* AgNiSn (space group F4̄3m, no. 216): rSCAN density of states within about 0.2 eV of the Fermi energy 0.504 states/eV per atom, average Fermi velocity 8.635 10⁵ m/s
* Cu2HfP2 (space group P-3m1): TM density of states within about 0.2 eV of the Fermi energy 0.123 states/eV per atom
* PdPtGe (space group P63mc), +2.4% biaxial strain in the (0001) plane, other dimensions held: SCAN density of states within about 0.2 eV of the Fermi energy 0.354 states/eV per atom
* ordered Ta₀.₅Nb₀.₅Mo₄ (space group P4/m, no. 83), +1% (100) biaxial strain, out-of-plane dimension fixed: r2SCAN meta-GGA density of states within about 0.2 eV of the Fermi energy 0.468 states/eV per atom, strain energy Es 5.286 meV atom⁻¹, mean in-plane stress (negative in compression) 5.519 GPa